| Formula | Symmetry | System | Theory | Remark | on-site force constant of C along the softest direction [eV/Å²] | Middle eigenvalue of the on-site force-constant matrix of C [eV/Å²] | on-site IFC of C (stiffest axis) [eV/Å²] |
|---|---|---|---|---|---|---|---|
| zinc-blende GaP | F-43m | interstitial C, charge +1, 1 unpaired electron | HSE06 | from a small supercell, whose images affect the defect strongly | 3.6 | 23.1 | 31.3 |
| m-zirconia | - | carbon on the oxygen site, -2 charged defect at the triply coordinated oxygen position | r²SCAN | - | 4.5 | 19.1 | 35.5 |